amorphous InGaO_x (In/Ga = 1/2), O atom (bonded to 2 In and 2 Ga; to 2 In and 1 Ga without the defect; 3.58 Å from the defect) at interstitial H (charge -1; as a hydroxyl; nearest metals Ga at 2.4 Å, Ga at 2.5 Å, Ga at 2.7 Å, Ga at 2.8 Å and In at 3.2 Å) | LAK on r2SCAN geometries (remark: such values missed their lab check; a learned potential made the glass; it may ionize in a larger cell; metals trap two of the electrons, and in HSE06 such forms are almost never as stable as charge +1) | ¹⁷O QCC (C_Q) -3.27 MHz
amorphous Si₃N₄ slab terminated by NH₂ (4.3 nm⁻²) and NH (4.3 nm⁻²), C atom (in a molecule with no bond to the surface; bonded to 3 H and C) of intact adsorbed EtOH, adsorbed at a surface density of 0.86 × 10¹⁴ per cm² | r2SCAN ΔSCF on r2SCAN+rVV10 geometries (remark: its lab check passed, but had no case like this; one small patch, and a learned potential made the glass; the surface is metastable, as it has a lower form) | EB(C 1s) (adsorbate-free surface E_vac = 0, calibrated to one experimental line) 289.30 eV
uncovered Ge(100)-p(2×2) with buckled surface dimers, reaction H2S → SH* + H* (dissociative adsorption), surface cell area 1.28 nm² | rev-vdW-DF2//r2SCAN+rVV10 (remark: not checked against measurements) | ΔE_ads before reaction (negative if bound) -0.66 eV | reaction energy ΔE, separated reactants → product -1.21 eV | energy of reaction from isolated reactants to product, at the best site identified -1.38 eV
Cu adatom on pseudomorphic 2 ML Au/Ru(0001) | RPBE (remark: not checked against measurements; the adatom is metastable, as it's lower once it enters or rearranges the surface; the added element's arrangement is assumed) | energy barrier for the exchange mechanism with a surface atom 0.678 eV